DFT results

With revTPSS, we obtain for Sr3Co2O5Cl2 (space group I4/mmm) a theoretical energy gap of 0.00 eV.
Calculations on ordered Sn0.5Si0.5O2 (space group R-3m) with HSE06@PBE yield a theoretical energy gap of 4.48 eV.
Calculations on TiTa3Mo4 (space group Cmm2) (biaxial ε∥ = -0.5%, (010) plane) with r2SCAN meta-GGA yield a theoretical energy gap of 0.00 eV.
Calculations on ordered Ta0.25Nb0.75O2 (space group C2/m) (pressurized to 10 GPa) with r2SCAN meta-GGA yield a theoretical energy gap of 0.00 eV.
Calculations on ordered Hg0.25Zn0.75S0.5Se0.5 (space group P3m1) with HSE06@PBE yield a theoretical energy gap of 0.96 eV.
Calculations on CdZnSiTe4 (space group Ama2) with DFT (PBEsol) yield a theoretical energy gap of 1.33 eV.
With HSE06 hybrid DFT, we obtain for ordered Ge0.25Si0.75 (space group Pmm2) (pressurized to 4 GPa) a theoretical energy gap of 0.95 eV.
Calculations on calcite CaCO3 (space group R-3c) (+2.25% shear strain between [1-100] and [0001]) with DFT (PBE) yield a theoretical energy gap of 5.06 eV.
With optB88-vdW, we obtain for La2Cl3I3 (space group Amm2) (+1.5% uniaxial strain along [100]) a theoretical energy gap of 1.96 eV.
With r2SCAN meta-GGA, we obtain for SrBiNO2 (space group I4/mcm) (at 5 GPa) a theoretical energy gap of 0.00 eV.
Calculations on Cs2TlBiBr6 (space group Fm-3m) (-2.25% biaxial strain in (001), no Poisson relaxation) with HSE06@PBE yield a theoretical energy gap of 1.90 eV.
With HSE06@PBE, we obtain for Sn3S5Se (space group P3m1) a theoretical energy gap of 1.44 eV.